* AlCuAgTi (P4mm, No. 99): SevenNet-0 (machine-learned potential) (remark: doubtful: it relaxed to a cell whose proportions differ from the given one's by over 8%) lowest optical phonon at the zone centre (negative if imaginary) 124.2 cm⁻¹